Simulation summary

r2SCAN molecular dynamics predicts that one impact of a neutral 25 eV Ar atom on β-phase Si3N4(0001) with NH2 at 6.0 and NH at 6.0 per nm², following replacement of 4.0 NH2 per nm² with Cl (incident along the normal, aimed at a point 0.1 Å from the highest Si atom, on a line that passes 0.53 Å from H 0.8 Å above the top and 0.93 Å from N at the top, slab at 0 K, depths below the host's highest atom, negative above it) (remark: the total energy wasn't well conserved; one trajectory, not a mean) has a potential energy change at 187 fs of 6.87 eV and a potential energy change at 227.6 fs of 6.72 eV. RPBE//r2SCAN+rVV10 gives the reaction O-Sc(C5H5)2* + H2O → O-Sc(C5H5)(OH)* + CpH (co-reactant's ligand exchange; following O-H* + ScCp3 → O-Sc(C5H5)2* + CpH; the grafted Sc is bonded to one O and one OH of the surface) on α-cristobalite SiO2(101) slab with 4.9 single Si–OH groups per square nanometer of surface (1.63 nm² cell) (remark: not checked against measurements) a net energy change from isolated reactants to isolated products of -0.38 eV, an E_rxn at the preferred site among those considered (non-interacting reactants to non-interacting products) of -1.30 eV, a relative energy of the adsorbed product state before desorption (separated reactants = 0) of -0.36 eV and a ΔE for desorption of the volatile product of -0.03 eV. HSE06 predicts that O-deficient site (V_O) with added N close to the a-SiO2/a-InGaZnO4 interface (5.6 Å into the amorphous SiO2 from interface 1) (remark: one site in one model; a metastable level; the passivant doesn't stay bonded at the defect; includes a wider rearrangement of the stack; an unsure charge correction; this method missed its lab check) has a (+4/+3) charge transition level above the a-InGaZnO4 VBM of 0.24 eV. r²SCAN gives an O atom (bonded to 2 In and 1 Ga; 2.76 Å from the defect) at interstitial H (charge +1; as a hydroxyl; nearest metals Ga at 2.2 Å, Ga at 2.5 Å, In at 2.7 Å, In at 2.8 Å and Ga at 2.8 Å) in In-Ga-O in the amorphous phase (In:Ga at. ratio 2:1) (remark: such values missed their lab check; a learned potential made the glass) a NQCC C_Q for ¹⁷O of 4.46 MHz and an electric field gradient asymmetry parameter of 0.29.